{"formula": "Hf3ZrBi2P2", "sg": "#156", "xc": "v2-sregTM", "density of states within about 0.4 eV of the Fermi level [states/eV per atom]": 0.316}
{"formula": "Sr2AgSn5", "sg": "#107", "case": "Ge_Sn defect (8-fold site), 1/20 substitution", "xc": "HSE03", "density of states within about 0.4 eV of the Fermi level [states/eV per atom]": 0.364}